Simulation summary

## Ti5Ru4Rh (P4/mmm)
r²SCAN results
ρλ along the worst axis: 24.6 ×10⁻¹⁶ Ω m²

## AlRh5Mg2Si2 (P4/mbm, tetragonal)
r²SCAN results
ρλ along the worst axis: 52.7 ×10⁻¹⁶ Ω m²

## RhWV6 (Cmmm, orthorhombic)
r²SCAN results
ρλ along the worst axis: 9.27 ×10⁻¹⁶ Ω m²

## BiSn2Mg2 (P21/m, monoclinic)
r2SCAN+rVV10 results
ρλ along the worst axis: 17.0 ×10⁻¹⁶ Ω m²

## CaCuZn (Pmma)
r²SCAN results
ρλ along the worst axis: 13.0 ×10⁻¹⁶ Ω m²

## GaCa4Si3 (Pmm2, orthorhombic)
r²SCAN results
ρλ along the worst axis: 513 ×10⁻¹⁶ Ω m²

## Sn4Sb3 (R-3m)
r2SCAN+rVV10 results
ρλ along the worst axis: 25.9 ×10⁻¹⁶ Ω m²

## ZnZr2La (P4mm, tetragonal)
r²SCAN results
ρλ along the worst axis: 24.0 ×10⁻¹⁶ Ω m²

## BaIr2Sn4 (Pnma)
r²SCAN results
ρλ along the worst axis: 73.2 ×10⁻¹⁶ Ω m²

## Zn4Pd2Ir (I4/mmm, tetragonal)
r²SCAN results
ρλ along the worst axis: 18.4 ×10⁻¹⁶ Ω m²

## CaPt2Al2 (P4/nmm)
r²SCAN results
ρλ along the worst axis: 23.7 ×10⁻¹⁶ Ω m²

## Pu3GeC (P63/mmc, hexagonal)
r²SCAN results
ρλ along the worst axis: 148 ×10⁻¹⁶ Ω m²
spin polarization of the current: 100 %

## GaCo4Sc2Ge3 (P-4m2, tetragonal)
r²SCAN results
ρλ along the worst axis: 29.5 ×10⁻¹⁶ Ω m²

## NiMgLa2Ca (P4/mmm, tetragonal)
r²SCAN results
ρλ along the worst axis: 19.7 ×10⁻¹⁶ Ω m²

## Zn6Mg6La (Immm, orthorhombic)
r²SCAN results
ρλ along the worst axis: 27.8 ×10⁻¹⁶ Ω m²

## NiIr5Ga4 (P4/mmm)
r²SCAN results
ρλ along the worst axis: 39.3 ×10⁻¹⁶ Ω m²
spin polarization of the current: 25 %

## VRuRhGe (I-4m2)
r²SCAN results
ρλ along the worst axis: 30.2 ×10⁻¹⁶ Ω m²
spin polarization of the current: -11 %

## BiIn2Pt8 (P4/mmm, tetragonal)
r²SCAN results
ρλ along the worst axis: 25.3 ×10⁻¹⁶ Ω m²

## Sn2Cu3Ca (C2/m, monoclinic)
r²SCAN results
ρλ along the worst axis: 37.9 ×10⁻¹⁶ Ω m²

## AlPtScSi (C2/m, monoclinic)
r²SCAN results
ρλ along the worst axis: 29.2 ×10⁻¹⁶ Ω m²

## Ga2PdNiCa (I-4m2, tetragonal)
r²SCAN results
ρλ along the worst axis: 13.9 ×10⁻¹⁶ Ω m²

## Pt14TiMg (P4/mmm, tetragonal)
r²SCAN results
ρλ along the worst axis: 10.2 ×10⁻¹⁶ Ω m²

## Rh3Se2 (C2/c)
r²SCAN results
ρλ along the worst axis: 25.5 ×10⁻¹⁶ Ω m²

## ZrHf4N4 (I4/m, tetragonal)
r²SCAN results
ρλ along the worst axis: 15.5 ×10⁻¹⁶ Ω m²

## TaTiCAs (P63mc, hexagonal)
r²SCAN results
ρλ along the worst axis: 35.5 ×10⁻¹⁶ Ω m²

## Cu5Ag4 (I4/mmm)
r²SCAN results
ρλ along the worst axis: 9.16 ×10⁻¹⁶ Ω m²

## Au2IrLa3 (C2/m, monoclinic)
r²SCAN results
ρλ along the worst axis: 23.6 ×10⁻¹⁶ Ω m²

## Ga2InRuBa (P4/mmm, tetragonal)
r²SCAN results
ρλ along the worst axis: 39.5 ×10⁻¹⁶ Ω m²

## SnTa2Hf (P21/m, monoclinic)
r²SCAN results
ρλ along the worst axis: 36.0 ×10⁻¹⁶ Ω m²

## ZnPt4Sc2Si3 (P-4m2, tetragonal)
r²SCAN results
ρλ along the worst axis: 22.8 ×10⁻¹⁶ Ω m²

## MnNiCuSe3 (P21/m, monoclinic)
r2SCAN+rVV10 results
ρλ along the worst axis: 70.5 ×10⁻¹⁶ Ω m²
spin polarization of the current: 37 %

## Ag4Au5 (I4/mmm)
r²SCAN results
ρλ along the worst axis: 10.5 ×10⁻¹⁶ Ω m²